Calculated properties

We ran HSE06 hybrid DFT on TaOsTe4 (space group Pmn2_1) (r2SCAN-relaxed structure, a < b < c) (remark: without dispersion, so weakly bound layers or chains may lie too far apart) and found that its ρ₀λ product along a (constant mean free path approximation) is 26.7 ×10⁻¹⁶ Ω m², its ρλ along the b axis at constant λ is 161 ×10⁻¹⁶ Ω m², its resistivity–mean free path product for transport along c, constant-λ approximation is 367 ×10⁻¹⁶ Ω m² and its resistivity-mean free path product ρλ in the constant-λ approximation (from the orientationally averaged conductivity) is 64.6 ×10⁻¹⁶ Ω m².
When Li5Tl2 (space group R-3m) (r2SCAN-relaxed structure) is calculated with DFT (PBEsol), the ρ₀λ product along a (constant mean free path approximation) is 12.7 ×10⁻¹⁶ Ω m², the resistivity–mean free path product for transport along c, constant-λ approximation is 12.3 ×10⁻¹⁶ Ω m² and the resistivity-mean free path product ρλ in the constant-λ approximation (from the orientationally averaged conductivity) is 12.6 ×10⁻¹⁶ Ω m².
When Zr2Au (space group I4/mmm) (r2SCAN structure) is calculated with r²SCAN + spin-orbit coupling (remark: the lattice has imaginary phonons at 295 K in one or more functionals), the ρ₀λ product along a (constant mean free path approximation) is 19.8 ×10⁻¹⁶ Ω m², the resistivity–mean free path product for transport along c, constant-λ approximation is 21.4 ×10⁻¹⁶ Ω m² and the resistivity-mean free path product ρλ in the constant-λ approximation (from the orientationally averaged conductivity) is 20.3 ×10⁻¹⁶ Ω m².
We ran r2SCAN meta-GGA on Rh4Pb5 (space group Fmmm) (r2SCAN-relaxed structure, a < b < c) and found that its ρ₀λ product along a (constant mean free path approximation) is 34.4 ×10⁻¹⁶ Ω m², its ρλ along the b axis at constant λ is 35.3 ×10⁻¹⁶ Ω m², its resistivity–mean free path product for transport along c, constant-λ approximation is 18.3 ×10⁻¹⁶ Ω m² and its resistivity-mean free path product ρλ in the constant-λ approximation (from the orientationally averaged conductivity) is 26.8 ×10⁻¹⁶ Ω m².
We ran HSE06 hybrid DFT on RbAgF3 (space group I4/mcm) (r2SCAN-relaxed structure) and found that its ρ₀λ product along a (constant mean free path approximation) is 53.0 ×10⁻¹⁶ Ω m², its resistivity–mean free path product for transport along c, constant-λ approximation is 22.0 ×10⁻¹⁶ Ω m² and its resistivity-mean free path product ρλ in the constant-λ approximation (from the orientationally averaged conductivity) is 36.1 ×10⁻¹⁶ Ω m².
When ScAuSi (space group P-6m2) (r2SCAN structure) is calculated with HSE06 hybrid DFT, the ρ₀λ product along a (constant mean free path approximation) is 124 ×10⁻¹⁶ Ω m², the resistivity–mean free path product for transport along c, constant-λ approximation is 137 ×10⁻¹⁶ Ω m² and the resistivity-mean free path product ρλ in the constant-λ approximation (from the orientationally averaged conductivity) is 128 ×10⁻¹⁶ Ω m².
When orthorhombic PtSi (space group Pnma) (r²SCAN geometry, b < a < c setting) is calculated with HSE06 hybrid DFT (remark: the lattice has imaginary phonons at 295 K in one or more functionals), the ρ₀λ product along a (constant mean free path approximation) is 15.3 ×10⁻¹⁶ Ω m², the ρλ along the b axis at constant λ is 16.8 ×10⁻¹⁶ Ω m², the resistivity–mean free path product for transport along c, constant-λ approximation is 18.9 ×10⁻¹⁶ Ω m² and the resistivity-mean free path product ρλ in the constant-λ approximation (from the orientationally averaged conductivity) is 16.9 ×10⁻¹⁶ Ω m².
We ran r²SCAN + spin-orbit coupling on Zr5Pb3 (space group P6_3/mcm) (r2SCAN-relaxed structure) and found that its ρ₀λ product along a (constant mean free path approximation) is 37.6 ×10⁻¹⁶ Ω m², its resistivity–mean free path product for transport along c, constant-λ approximation is 19.6 ×10⁻¹⁶ Ω m² and its resistivity-mean free path product ρλ in the constant-λ approximation (from the orientationally averaged conductivity) is 28.8 ×10⁻¹⁶ Ω m².
We ran r2SCAN meta-GGA on LaGeI (space group P-3m1) (r2SCAN-relaxed structure) (remark: without dispersion, so weakly bound layers or chains may lie too far apart) and found that its ρ₀λ product along a (constant mean free path approximation) is 25.6 ×10⁻¹⁶ Ω m², its resistivity–mean free path product for transport along c, constant-λ approximation is 2080 ×10⁻¹⁶ Ω m² and its resistivity-mean free path product ρλ in the constant-λ approximation (from the orientationally averaged conductivity) is 38.2 ×10⁻¹⁶ Ω m².
We ran DFT (PBEsol) on CuS2 (space group Pnnm) (remark: not checked against measurements) and found that its ρ₀λ product along a (constant mean free path approximation) is 9.40 ×10⁻¹⁶ Ω m², its ρλ along the b axis at constant λ is 14.6 ×10⁻¹⁶ Ω m², its resistivity–mean free path product for transport along c, constant-λ approximation is 12.9 ×10⁻¹⁶ Ω m² and its ρλ averaged over directions at constant λ is 11.9 ×10⁻¹⁶ Ω m².
We ran LAK on LaAlGe (space group I4_1md) (r2SCAN-relaxed structure) and found that its ρ₀λ product along a (constant mean free path approximation) is 117 ×10⁻¹⁶ Ω m², its resistivity–mean free path product for transport along c, constant-λ approximation is 161 ×10⁻¹⁶ Ω m² and its resistivity-mean free path product ρλ in the constant-λ approximation (from the orientationally averaged conductivity) is 128 ×10⁻¹⁶ Ω m².
When ReCoB (space group Pnma) (r²SCAN geometry, b < a < c setting) is calculated with HSE06 hybrid DFT, the ρ₀λ product along a (constant mean free path approximation) is 26.9 ×10⁻¹⁶ Ω m², the ρλ along the b axis at constant λ is 9.90 ×10⁻¹⁶ Ω m², the resistivity–mean free path product for transport along c, constant-λ approximation is 16.5 ×10⁻¹⁶ Ω m² and the resistivity-mean free path product ρλ in the constant-λ approximation (from the orientationally averaged conductivity) is 15.1 ×10⁻¹⁶ Ω m².